r2SCAN+U run on ZnFeRhO4 (Imma) finished: maximum spin moment within an atomic sphere = 4.00 μB, ΔE (lowest non-altermagnetic order minus lowest altermagnetic order) = -22 meV per magnetic atom
r2SCAN run on SrFe₄Ge₆ (I-42m, no. 121) finished: maximum spin moment within an atomic sphere = 1.96 μB, ΔE (lowest non-altermagnetic order minus lowest altermagnetic order) = -38 meV per magnetic atom
r2SCAN run on Ba₂FeN₂ (C2/m, no. 12) finished: maximum spin moment within an atomic sphere = 2.46 μB
r2SCAN+rVV10 run on AgAuF₅ (C2/c, no. 15) finished: maximum spin moment within an atomic sphere = 0.44 μB, ΔE (lowest non-altermagnetic order minus lowest altermagnetic order) = -0.8 meV per magnetic atom